Calculations on gaseous Al(N(CH3)2)2(acac) (10 Pa in 100 Pa of N2, acac: acetylacetonate) with unimolecular rate theory on r²SCAN-D4//PBE0-D3(BJ) (remark: the same calculation in ωB97M-V missed its lab check on main-group rates) yield a log10 of the total first-order rate constant for one-step unimolecular decomposition, in s⁻¹, at 100 °C of -8.0, a log10 of the total first-order rate constant for one-step unimolecular decomposition, in s⁻¹, at 200 °C of -2.4, a log10 of the total first-order rate constant for one-step unimolecular decomposition, in s⁻¹, at 300 °C of 1.3, a log10 of the total first-order rate constant for one-step unimolecular decomposition, in s⁻¹, at 400 °C of 3.4 and a T at which k_uni,tot = 0.01 s⁻¹ (one-step decomposition) of 210 °C.
With unimolecular rate theory on ωB97M(2)//PBE0-D3(BJ), we obtain for gaseous Hf(N(CH3)2)4 (p = 10 Pa, p(N₂) = 100 Pa) (remark: the same calculation in ωB97M-V missed its lab check on main-group rates) a log10 of the total first-order rate constant for one-step unimolecular decomposition, in s⁻¹, at 100 °C of -11.9, a log10 of the total first-order rate constant for one-step unimolecular decomposition, in s⁻¹, at 200 °C of -6.7, a log10 of the total first-order rate constant for one-step unimolecular decomposition, in s⁻¹, at 300 °C of -3.2, a log10 of the total first-order rate constant for one-step unimolecular decomposition, in s⁻¹, at 400 °C of -0.4 and a T at which k_uni,tot = 0.01 s⁻¹ (one-step decomposition) of 340 °C.
With unimolecular rate theory on PBE0-D3(BJ), we obtain for gaseous cyclo[C(CH3)CH2CH2CH2CH] (10 Pa in 100 Pa of N2) (remark: the same calculation in ωB97M-V missed its lab check on main-group rates; faster routes may be missing) a log10 of the total first-order rate constant for one-step unimolecular decomposition, in s⁻¹, at 100 °C of -20.2, a log10 of the total first-order rate constant for one-step unimolecular decomposition, in s⁻¹, at 200 °C of -13.2, a log10 of the total first-order rate constant for one-step unimolecular decomposition, in s⁻¹, at 300 °C of -8.7, a log10 of the total first-order rate constant for one-step unimolecular decomposition, in s⁻¹, at 400 °C of -5.5 and a T at which k_uni,tot = 0.01 s⁻¹ (one-step decomposition) of 555 °C.
With unimolecular rate theory on ωB97M(2)//PBE0-D3(BJ), we obtain for gaseous Al(CH3CH(CH2)CH3)2I (p = 10 Pa, p(N₂) = 100 Pa) (remark: the same calculation in ωB97M-V missed its lab check on main-group rates) a log10 of the total first-order rate constant for one-step unimolecular decomposition, in s⁻¹, at 100 °C of -3.3, a log10 of the total first-order rate constant for one-step unimolecular decomposition, in s⁻¹, at 200 °C of 0.1, a log10 of the total first-order rate constant for one-step unimolecular decomposition, in s⁻¹, at 300 °C of 2.4, a log10 of the total first-order rate constant for one-step unimolecular decomposition, in s⁻¹, at 400 °C of 4.0 and a T at which k_uni,tot = 0.01 s⁻¹ (one-step decomposition) of 135 °C.
Calculations on gaseous Al(N(CH3)2)2Cl (p = 10 Pa, p(N₂) = 100 Pa) with unimolecular rate theory on CCSD(T)//PBE0-D3(BJ) (remark: the same calculation in ωB97M-V missed its lab check on main-group rates) yield a log10 of the total first-order rate constant for one-step unimolecular decomposition, in s⁻¹, at 100 °C of -11.9, a log10 of the total first-order rate constant for one-step unimolecular decomposition, in s⁻¹, at 200 °C of -6.5, a log10 of the total first-order rate constant for one-step unimolecular decomposition, in s⁻¹, at 300 °C of -3.0, a log10 of the total first-order rate constant for one-step unimolecular decomposition, in s⁻¹, at 400 °C of -0.6 and a T at which k_uni,tot = 0.01 s⁻¹ (one-step decomposition) of 340 °C.
Calculations on gaseous Al(CH3CH(CH2)CH3)2(CH3) (p = 10 Pa, p(N₂) = 100 Pa) with unimolecular rate theory on r²SCAN-D4//PBE0-D3(BJ) (remark: the same calculation in ωB97M-V missed its lab check on main-group rates) yield a log10 of the total first-order rate constant for one-step unimolecular decomposition, in s⁻¹, at 100 °C of 0.1, a log10 of the total first-order rate constant for one-step unimolecular decomposition, in s⁻¹, at 200 °C of 2.8, a log10 of the total first-order rate constant for one-step unimolecular decomposition, in s⁻¹, at 300 °C of 4.6, a log10 of the total first-order rate constant for one-step unimolecular decomposition, in s⁻¹, at 400 °C of 5.8 and a T at which k_uni,tot = 0.01 s⁻¹ (one-step decomposition) of 50 °C.
Calculations on gaseous Al(C2H5)2Cp (p = 10 Pa, p(N₂) = 100 Pa) with unimolecular rate theory on r²SCAN-D4//PBE0-D3(BJ) (remark: the same calculation in ωB97M-V missed its lab check on main-group rates) yield a log10 of the total first-order rate constant for one-step unimolecular decomposition, in s⁻¹, at 100 °C of -7.6, a log10 of the total first-order rate constant for one-step unimolecular decomposition, in s⁻¹, at 200 °C of -3.2, a log10 of the total first-order rate constant for one-step unimolecular decomposition, in s⁻¹, at 300 °C of -0.4, a log10 of the total first-order rate constant for one-step unimolecular decomposition, in s⁻¹, at 400 °C of 1.6 and a T at which k_uni,tot = 0.01 s⁻¹ (one-step decomposition) of 240 °C.
With unimolecular rate theory on ωB97M-V//PBE0-D3(BJ), we obtain for gaseous SiBr(CH3)3 (p = 10 Pa, p(N₂) = 100 Pa) (remark: this method missed its lab check on main-group rates; faster routes may be missing) a log10 of the total first-order rate constant for one-step unimolecular decomposition, in s⁻¹, at 100 °C of -28.6, a log10 of the total first-order rate constant for one-step unimolecular decomposition, in s⁻¹, at 200 °C of -19.7, a log10 of the total first-order rate constant for one-step unimolecular decomposition, in s⁻¹, at 300 °C of -13.9, a log10 of the total first-order rate constant for one-step unimolecular decomposition, in s⁻¹, at 400 °C of -9.8 and a T at which k_uni,tot = 0.01 s⁻¹ (one-step decomposition) of 700 °C.
With unimolecular rate theory on CCSD(T)//PBE0-D3(BJ), we obtain for gaseous SiHCl3 (p = 10 Pa, p(N₂) = 100 Pa) (remark: the same calculation in ωB97M-V missed its lab check on main-group rates) a log10 of the total first-order rate constant for one-step unimolecular decomposition, in s⁻¹, at 100 °C of -27.1, a log10 of the total first-order rate constant for one-step unimolecular decomposition, in s⁻¹, at 200 °C of -18.4, a log10 of the total first-order rate constant for one-step unimolecular decomposition, in s⁻¹, at 300 °C of -12.8, a log10 of the total first-order rate constant for one-step unimolecular decomposition, in s⁻¹, at 400 °C of -8.9 and a T at which k_uni,tot = 0.01 s⁻¹ (one-step decomposition) of 725 °C.
With unimolecular rate theory on ωB97M(2)//PBE0-D3(BJ), we obtain for gaseous Nb(CH3O)5 (p = 10 Pa, p(N₂) = 100 Pa) (remark: the same calculation in ωB97M-V missed its lab check on main-group rates; faster routes may be missing) a log10 of the total first-order rate constant for one-step unimolecular decomposition, in s⁻¹, at 100 °C of -15.4, a log10 of the total first-order rate constant for one-step unimolecular decomposition, in s⁻¹, at 200 °C of -7.8, a log10 of the total first-order rate constant for one-step unimolecular decomposition, in s⁻¹, at 300 °C of -3.9, a log10 of the total first-order rate constant for one-step unimolecular decomposition, in s⁻¹, at 400 °C of -1.5 and a T at which k_uni,tot = 0.01 s⁻¹ (one-step decomposition) of 375 °C.
Calculations on gaseous Al(CH3CH(CH2)CH3)2Cp (p = 10 Pa, p(N₂) = 100 Pa) with unimolecular rate theory on PBE0-D3(BJ) (remark: the same calculation in ωB97M-V missed its lab check on main-group rates) yield a log10 of the total first-order rate constant for one-step unimolecular decomposition, in s⁻¹, at 100 °C of -5.3, a log10 of the total first-order rate constant for one-step unimolecular decomposition, in s⁻¹, at 200 °C of -1.3, a log10 of the total first-order rate constant for one-step unimolecular decomposition, in s⁻¹, at 300 °C of 1.3, a log10 of the total first-order rate constant for one-step unimolecular decomposition, in s⁻¹, at 400 °C of 3.1 and a T at which k_uni,tot = 0.01 s⁻¹ (one-step decomposition) of 180 °C.
With unimolecular rate theory on ωB97M(2)//PBE0-D3(BJ), we obtain for gaseous CH2CCHC(CH2)OH (p = 10 Pa, p(N₂) = 100 Pa) (remark: the same calculation in ωB97M-V missed its lab check on main-group rates; faster routes may be missing) a log10 of the total first-order rate constant for one-step unimolecular decomposition, in s⁻¹, at 100 °C of -28.6, a log10 of the total first-order rate constant for one-step unimolecular decomposition, in s⁻¹, at 200 °C of -19.7, a log10 of the total first-order rate constant for one-step unimolecular decomposition, in s⁻¹, at 300 °C of -13.9, a log10 of the total first-order rate constant for one-step unimolecular decomposition, in s⁻¹, at 400 °C of -9.6 and a T at which k_uni,tot = 0.01 s⁻¹ (one-step decomposition) of 670 °C.
Calculations on gaseous NCCHO (p = 10 Pa, p(N₂) = 100 Pa) with unimolecular rate theory on r²SCAN-D4//PBE0-D3(BJ) (remark: the same calculation in ωB97M-V missed its lab check on main-group rates; faster routes may be missing) yield a log10 of the total first-order rate constant for one-step unimolecular decomposition, in s⁻¹, at 100 °C of -23.0, a log10 of the total first-order rate constant for one-step unimolecular decomposition, in s⁻¹, at 200 °C of -15.5, a log10 of the total first-order rate constant for one-step unimolecular decomposition, in s⁻¹, at 300 °C of -10.7, a log10 of the total first-order rate constant for one-step unimolecular decomposition, in s⁻¹, at 400 °C of -7.3 and a T at which k_uni,tot = 0.01 s⁻¹ (one-step decomposition) of 670 °C.
With unimolecular rate theory on ωB97M-V//PBE0-D3(BJ), we obtain for gaseous Al(C2H5)2(dmap) (10 Pa in 100 Pa of N2, dmap: 1-dimethylamino-2-propoxide) (remark: this method missed its lab check on main-group rates) a log10 of the total first-order rate constant for one-step unimolecular decomposition, in s⁻¹, at 100 °C of -16.1, a log10 of the total first-order rate constant for one-step unimolecular decomposition, in s⁻¹, at 200 °C of -9.9, a log10 of the total first-order rate constant for one-step unimolecular decomposition, in s⁻¹, at 300 °C of -5.9, a log10 of the total first-order rate constant for one-step unimolecular decomposition, in s⁻¹, at 400 °C of -3.1 and a T at which k_uni,tot = 0.01 s⁻¹ (one-step decomposition) of 445 °C.
Calculations on gaseous AlH2Br (p = 10 Pa, p(N₂) = 100 Pa) with unimolecular rate theory on CCSD(T)//PBE0-D3(BJ) (remark: the same calculation in ωB97M-V missed its lab check on main-group rates) yield a log10 of the total first-order rate constant for one-step unimolecular decomposition, in s⁻¹, at 100 °C of -27.7, a log10 of the total first-order rate constant for one-step unimolecular decomposition, in s⁻¹, at 200 °C of -19.5, a log10 of the total first-order rate constant for one-step unimolecular decomposition, in s⁻¹, at 300 °C of -14.2 and a log10 of the total first-order rate constant for one-step unimolecular decomposition, in s⁻¹, at 400 °C of -10.4.
With unimolecular rate theory on CCSD(T)//PBE0-D3(BJ), we obtain for gaseous AlH(N(CH3)2)2 (10 Pa in 100 Pa of N2) (remark: the same calculation in ωB97M-V missed its lab check on main-group rates) a log10 of the total first-order rate constant for one-step unimolecular decomposition, in s⁻¹, at 100 °C of -12.4, a log10 of the total first-order rate constant for one-step unimolecular decomposition, in s⁻¹, at 200 °C of -7.0, a log10 of the total first-order rate constant for one-step unimolecular decomposition, in s⁻¹, at 300 °C of -3.4, a log10 of the total first-order rate constant for one-step unimolecular decomposition, in s⁻¹, at 400 °C of -0.9 and a T at which k_uni,tot = 0.01 s⁻¹ (one-step decomposition) of 350 °C.